* a 5-atom Co cluster on monolayer WSe2, unreacted with the surface: rev-vdW-DF2 (remark: the same calculation in r2SCAN+rVV10 missed its lab check; rests on an intact structure that is metastable against reacting with the surface) energy of the heaped or upright form less the flat-lying form -0.88 eV
* Ni_4 on bare β-Mo$_{2}$N-type tetragonal W$_{2}$N(001), unreacted with the surface: r2SCAN+rVV10 (remark: this method missed its lab check; rests on an intact structure that is metastable against reacting with the surface; the slab's magnetism may be an artefact; the surface is metastable, as it has a lower form) energy of the heaped or upright form less the flat-lying form 1.69 eV